| crystal | space group | functional | real part ε_1 of the complex permittivity for 633 nm light | imaginary relative permittivity (2nk) at 633 nm |
|---|---|---|---|---|
| Ag₈Ga₂Sn | Imm2, No. 44 | r²SCAN | -9.6 | 10 |